Calculated properties

formula	case	functional	remark	intensity-weighted mean harmonic frequency [1/cm]
(101) surface of α-cristobalite SiO$_2$ with 4.9 NH$_2$ groups per nm²	band of the scissor of NH2 bonded to Si (7 modes per cell) at the reacting site before the step N-H* + HfCl4 → N-HfCl3* + HCl, cell area 1.6 nm²	HSE06-D3(BJ)	such values missed their lab check in r2SCAN+rVV10; one of several forms of this termination	1586
H–Si(100)(2×1) with one Si–H bond per dimer atom	band of the umbrella of CH3 bonded to N (3 modes per cell) at the reacting site after the step Si-H* + Hf(NEtMe)4 → Si-Hf(NEtMe)3* + HNEtMe, cell area 1.2 nm²	r²SCAN+rVV10	the product may have lower forms	1436